Computed values

* Au2InSb [No. 187]: DFT (r2SCAN) (remark: without LO-TO splitting) highest Γ-point phonon frequency 156 1/cm
* AlCoPtTi [No. 99]: PET-OMat-S (machine-learned potential) (remark: without LO-TO splitting) highest Γ-point phonon frequency 348 1/cm